Computed values

beta-BaZn2As2 [I4/mmm], holes
functional: r2SCAN + spin-orbit coupling
remark: The undoped crystal's own electrons and holes change the coefficient by 10 μV/K or more up to 10¹⁹ per cm³ at 300 K, up to 10²⁰ at 600 K and up to 10²⁰ at 900 K, and the second set's often at heavier doping and lower temperature too. Those values, of which some even have their sign reversed, hang on the overlap, and on giving electrons and holes the same relaxation time. r2SCAN can close a real gap. HSE06 gives these bands a gap of 0.27 eV
Seebeck coefficient at 900 K (doping 1e+18 per cm³): -34 μV/K
Seebeck coefficient at 900 K (doping 1e+19 per cm³): -13 μV/K
Seebeck coefficient at 900 K (doping 1e+20 per cm³): 124 μV/K
Seebeck coefficient at 900 K (doping 1e+21 per cm³): 132 μV/K

NiIrF6 [No. 163]
functional: r2SCAN+U
mean phonon frequency (Ni): 225 cm-1
mean phonon frequency (Ir): 196 cm-1
mean phonon frequency (F): 332 cm-1